When Hf0.5Zr0.5O2:Ge (Pca2₁, Ge on 6.25% of cation sites) ((111) film, 0% biaxial strain, Hf15Zr15Ge2O64 SQS cell, homogeneous polarization switching via Pbcm with O crossing the cation planes) is calculated with DFT (r2SCAN) (remark: not checked against measurements), the ferroelectric switching barrier is 182.9 meV per formula unit, the relative energy of the reversed state (initial state = 0, dopants not redistributed) is 0.1 meV per formula unit and the half the switched polarization along c is 79.3 μC/cm2.
We ran r2SCAN+rVV10 with HSE06 band edges on carbon at an interstitial site (C_i) in trigonal Te (remark: an unsure finite-size correction; a lower state may be missing; a charge may not be stable; such peaks were too low in GaN; this method missed its lab check on levels) and found that its peak emission energy Eem for electron capture at charge +1 (if radiative) is 0.23 eV.
When HF on 4H-SiC(0001) terminated by one H atom per surface Si atom (molecular adsorption, coverage 1.02 nm⁻²) is calculated with RPA@PBEsol//r2SCAN+rVV10 (remark: not checked against measurements), the adsorption energy E_ads (negative = exothermic) is -0.03 eV.
When the aqueous cleavage of the Si-H bond of Si-H on the dimer of a nine-atom cage cut from Si(100) and capped with H (a cluster model of silicon) by HF2⁻ (3 additional explicit H₂O, etchant at 1 mol L⁻¹, associative reaction path) is calculated with B3LYP-D4/C-PCM (remark: this method missed its lab check), the Gibbs free energy increase at 25 °C between the two points that define the ωB97M-V barrier is 130.5 kJ/mol.
We ran HSE06 on r2SCAN geometries on an O atom (bonded to 1 Ga and 3 Zn; 3.79 Å from the defect) at interstitial H (charge +1; as a hydroxyl; nearest metals In at 2.6 Å, In at 2.6 Å, Zn at 2.8 Å, In at 2.8 Å and Zn at 3.0 Å) in InGaZnO4 in a low-density amorphous state at 4.75 g/cm³ (remark: such values missed their lab check; a learned potential made the glass) and found that its nuclear quadrupole coupling constant C_Q of ¹⁷O is 1.42 MHz.
We ran B2GP-PLYP-D3(BJ)//ωB97X-D3(BJ) on the electron-induced loss of a singly charged oxygen cation from gas-phase MnOBr2 leaving neutral MnBr2 and 2 free electrons (remark: not checked against measurements; the double hybrid and the other functionals disagree; spin-contaminated) and found that its 0 K thermochemical limit for the reaction is 15.27 eV.
We ran DFT (r2SCAN) on silicon at the Σ11 (113)[1-10] symmetric tilt boundary of body-centered cubic Mo (areal solute density 1/0.99 nm⁻²) (remark: only its sign was checked against measurements) and found that its free-surface minus interface segregation energy per solute atom (Rice-Wang, negative = embrittling), with the most stable site on either fracture surface is -0.28 eV and its ΔW_sep per unit area with the solute on its preferred fracture surface, at the most stable site is -0.05 J/m^2.
We ran PBE0-D3(BJ)//ωB97X-D3(BJ) on the gas-phase dissociative electron attachment e⁻ + InMe(OSiMe3) → InMe + OSiMe3⁻ (remark: not checked against measurements) and found that its 0 K thermochemical limit for the reaction is -0.14 eV.
When a rearranged form of amorphous HfO2 with F, after adsorbing 5.0 HF per nm² (1.20 nm² cell) is calculated with rev-vdW-DF2//r2SCAN+rVV10 (remark: a rebuilt layer, which a real surface needn't reach; one patch of a glass that a learned potential made), the vacuum-level shift ΔE_vac from the unmodified surface, with the slab-interior potential as reference is -0.11 eV.
When an isolated Y⁰–Pd⁰ atom pair (lowest state found, referenced to the free atoms) is calculated with scalar-relativistic r2SCAN (remark: not checked against measurements), the interaction energy at a separation of 0.7 Å is 884.7 eV, the interaction energy at a separation of 0.8 Å is 530.7 eV, the interaction energy at a separation of 0.9 Å is 315.4 eV, the interaction energy at a separation of 1 Å is 189.7 eV, the interaction energy at a separation of 1.1 Å is 115.9 eV and the interaction energy at a separation of 1.2 Å is 71.26 eV.
We ran r2SCAN ΔSCF on r2SCAN+rVV10 geometries on a C atom (in C3H7Cl2Si; bonded to 3 H and C) of the adsorbed product of the step N-H* + Si(nPr)Cl3 → N-Si(nPr)Cl2* + HCl on β-Si3N4(0001) with 6.0 NH2 and 6.0 NH per nm² (coverage 0.67 per nm²) (remark: not checked against measurements; the product may have lower forms) and found that its core-level C 1s binding-energy shift (relative to C bonded to 3 H and C in gaseous Si(nPr)Cl3) is -1.58 eV, its initial-state part of the C 1s shift (relative to C bonded to 3 H and C in gaseous Si(nPr)Cl3) is -0.66 eV and its final-state (screening) part of the C 1s shift (relative to C bonded to 3 H and C in gaseous Si(nPr)Cl3) is -0.92 eV.
When an In atom (bonded to 6 O; 2.57 Å from the defect) at an O vacancy holding two H (charge +2; as one H on metal and a hydroxyl; the missing O was bonded to 2 In and 1 Zn; nearest metals In at 2.0 Å, In at 2.1 Å, Zn at 2.3 Å, In at 3.2 Å and Zn at 3.3 Å) in amorphous In-Ga-Zn oxide (In:Ga:Zn = 5:1:3) is calculated with DFT (r2SCAN) (remark: not checked against measurements; a learned potential made the glass; without the cell's charged background, about 0.2 eV higher per unit of positive charge; with the core hole its sign may differ), the initial-state contribution to the In 1s binding energy shift from the average over In atoms in the defect-free film is -0.24 eV and the initial-state In 1s core-level binding energy shift relative to the same atom in the defect-free structure is -0.07 eV.
When an isolated Br⁰–Xe⁰ atom pair (energies in the center-of-mass system, collision at zero impact parameter, lowest state found) is calculated with scalar-relativistic MP2 (remark: not checked against measurements), the closest-approach distance at 1 eV is 2.481 angstrom, the closest-approach distance at 3 eV is 2.215 angstrom, the closest-approach distance at 10 eV is 1.889 angstrom, the closest-approach distance at 30 eV is 1.569 angstrom, the closest-approach distance at 100 eV is 1.235 angstrom and the closest-approach distance at 300 eV is 0.946 angstrom.
When the reaction ZnEt2 → ZnEt* + Et* (ZnEt2 = diethylzinc) on amorphous Al2O3 with 7.2 OH per nm² (1.11 nm² cell, gas at 10 Pa) is calculated with transition-state theory on HSE06-D3(BJ)//r2SCAN+rVV10 (remark: r2SCAN+rVV10 missed its lab check on sticking probabilities; a higher saddle may lie on the way; a lower path may exist; one patch of a glass that a learned potential made; other bonds change too; the product can fall back, so it assumes a further step that takes 1 s; the product is barely a minimum; the slab has a lower form; with estimated vibrations), the log10 of the net turnover frequency in s⁻¹ at 150 °C, neglecting competing reactions is -14.8, the log10 of the net turnover frequency in s⁻¹ at 250 °C, neglecting competing reactions is -14.6, the log10 of the net turnover frequency in s⁻¹ at 350 °C, neglecting competing reactions is -14.6 and the log10 of the net turnover frequency in s⁻¹ at 450 °C, neglecting competing reactions is -14.5.
We ran RPBE//rev-vdW-DF2 on Ni(iPr-dad)2 adsorbed on Ni(111) (iPr-dad: 1,4-diisopropyl-1,4-diazabutadiene) (remark: the same calculation in rev-vdW-DF2 missed its lab check) and found that its E_ads (negative if bound) is 1.48 eV and its reaction energy to form it from solid nickel and gaseous CH4, NH3 and H2 is 20.97 eV.
When the reaction GaCl3(g) + H* → GaCl2* + HCl(g) (exchange with a surface group; the two bonds swap partners) at a surface Si atom on H-covered Si(110) (1.25 nm² cell) is calculated with ωB97M-V//r2SCAN+rVV10 (remark: not checked against measurements), the binding energy before reaction (negative if bound) is -0.58 eV.
When an O atom (bonded to 3 Ga; 2.46 Å from the defect) at an O vacancy (charge 0; the missing O was bonded to 2 In and 2 Ga; nearest metals Ga at 1.8 Å, In at 1.8 Å, Ga at 2.2 Å, In at 2.8 Å and Ga at 3.5 Å) in amorphous In-Ga-O with In:Ga = 1:2 is calculated with HSE06 on r2SCAN geometries (remark: such values missed their lab check; a learned potential made the glass; includes a lasting rearrangement of the glass), the nuclear quadrupole coupling constant C_Q of ¹⁷O is 3.50 MHz.
We ran r2SCAN-D4//ωB97X-D3(BJ) on gaseous PO2I (name: iododioxophosphorus) (remark: not checked against measurements) and found that its vertical ionisation energy (VIE) is 10.60 eV, its adiabatic ionization energy is 10.50 eV, its vertical first electron affinity is 1.06 eV, its adiabatic electron affinity is 2.50 eV and its vertical detachment energy of the anion is 3.40 eV.
We ran r2SCAN+rVV10 on the reaction O-H* + SiMe3(NEt2) → O-SiMe3* + HNEt2 (first ligand exchange) on α-cristobalite SiO2(101) terminated by 4.9 non-geminal single silanol groups per nm² (A = 1.63 nm² per surface cell) (remark: not checked against measurements) and found that its binding energy before reaction (negative if bound) is -1.02 eV, its reaction energy after desorption of the gaseous product, relative to the separated reactants is -1.06 eV, its reaction energy from separated reactants to adsorbed products, before desorption is -1.46 eV and its E_des of the gaseous product is 0.40 eV.
When Au on Al's site in wurtzite AlN (space group P63mc) (charge +1, 3 unpaired electrons) is calculated with hybrid DFT (HSE06) (remark: from a small supercell, whose images affect the defect strongly), the Au self-force constant along the softest principal axis is 10.1 eV/Å², the middle eigenvalue of the on-site force-constant matrix of Au is 10.1 eV/Å² and the Au self-force constant along the stiffest principal axis is 10.2 eV/Å².
We ran r2SCAN-D4//ωB97X-D3(BJ) on the gas-phase ion-pair formation e⁻ + Sn(CH2Ph)Cl3 → Sn(CH2Ph)Cl2⁺ + Cl⁻ + e⁻ (remark: not checked against measurements) and found that its 0 K thermochemical limit for the reaction is 7.47 eV.
We ran r2SCAN+rVV10 on the ligand transfer F* + SiBr4 → Br* + SiFBr3, which hands Br to the added Al atom (originally bonded to 5 F) on α-AlF3(01-12) with one added AlF3 unit (1.92 nm² cell) (remark: the product has a lower form) and found that its bond length of the newly formed Br–Al bond in the product state is 2.21 angstrom.
We ran r2SCAN+rVV10 on the reaction SiH4 → SiH3* + H* (dissociative adsorption) on bare Cu(111) (0.88 nm² cell) and found that its Bader charge of the reacting Cu atom at the transition state is -0.07 e, its Bader charge of the reacting Si atom at the transition state is 2.13 e and its Bader charge of the reacting H atom at the transition state is -0.32 e.
We ran binary-encounter-Bethe (BEB) theory on Hartree-Fock orbitals with an ωB97M-V threshold on gaseous InClBr2 (name: dibromochloroindium) (remark: not checked against measurements) and found that its Maxwell-averaged electron ionisation rate coefficient ⟨σv⟩ at Te = 2 eV is 2.9e-16 m³/s, its Maxwell-averaged electron ionisation rate coefficient ⟨σv⟩ at Te = 3 eV is 2.8e-15 m³/s, its Maxwell-averaged electron ionisation rate coefficient ⟨σv⟩ at Te = 5 eV is 2e-14 m³/s and its Maxwell-averaged electron ionisation rate coefficient ⟨σv⟩ at Te = 10 eV is 1e-13 m³/s.
When the surface dissociation step SiF3N(CH3)2* + * → SiF2N(CH3)2* + F* on Co/Si-terminated CoSi(100) is calculated with rev-vdW-DF2, the r(Si···F) of the scissile bond in the transition structure is 1.72 angstrom, the ν‡ (magnitude of the imaginary frequency, fixed slab) is 34 cm-1, the q_ads(TS), net Bader charge is -0.32 e and the ΔE_ZPE‡ for the forward reaction is -0.03 eV.
We ran DFT (PBEsol) on a single Ru adatom on a coherently strained Pt bilayer on a substrate of Ir(111) (remark: not checked against measurements; the added element's arrangement is assumed) and found that its lowest hopping diffusion barrier is 0.182 eV.
When gaseous BrF2 (name: bromine difluoride) is calculated with binary-encounter-Bethe (BEB) theory on Hartree-Fock orbitals with an ωB97M-V threshold (remark: not checked against measurements), the Maxwell-averaged electron ionisation rate coefficient ⟨σv⟩ at Te = 2 eV is 2.7e-17 m³/s, the Maxwell-averaged electron ionisation rate coefficient ⟨σv⟩ at Te = 3 eV is 3.5e-16 m³/s, the Maxwell-averaged electron ionisation rate coefficient ⟨σv⟩ at Te = 5 eV is 3.4e-15 m³/s and the Maxwell-averaged electron ionisation rate coefficient ⟨σv⟩ at Te = 10 eV is 2.4e-14 m³/s.
When the surface dissociation step AlHI2* + * → AlHI* + I* on Al/Rh-terminated RhAl(110) is calculated with rev-vdW-DF2, the r(Al···I) of the scissile bond in the transition structure is 3.98 angstrom, the ν‡ (magnitude of the imaginary frequency, fixed slab) is 4 cm-1, the q_ads(TS), net Bader charge is 0.36 e and the ΔE_ZPE‡ for the forward reaction is -0.01 eV.
When an F atom (bonded to C) of intact adsorbed CF on pristine NiAl(110) (at a coverage of 1.08/nm²) is calculated with RPBE ΔSCF on r2SCAN+rVV10 geometries (remark: its lab check passed, but had no case like this; at best metastable, as a reacted form is lower), the F 1s BE (vs. EF, one-point calibration to experiment) is 684.90 eV.
We ran DFT (PBEsol) on P42/nmc-phase HfO2 whose cation sites are 6.25% Er and whose O sites are 1.56% vacant, the vacancies compensating the dopant (cell and ions relaxed to zero stress, single Hf30Er2O63 SQS cell) (remark: not checked against measurements) and found that its average high-frequency dielectric constant ε∞ is 5.13.
When an O atom (bonded to 3 Ga at 1.82 to 2.06 Å) in amorphous In-Ga-Zn oxide (In:Ga:Zn = 1:2:1) (defect-free, quenched sample 3) is calculated with LAK on r2SCAN geometries (remark: such values missed their lab check; a learned potential made the glass), the nuclear quadrupole coupling constant C_Q of ¹⁷O is 5.04 MHz.
When yttrium-doped Ga0.75Sc0.25N, hexagonal BN-like polymorph with planarity enforced, 12.5% cation-site doping (cell and ions relaxed to zero stress, single Ga30Sc12Y6N48 SQS cell) is calculated with r2SCAN+rVV10 (remark: not checked against measurements), the energy relative to the wurtzite phase is 188.4 meV per formula unit.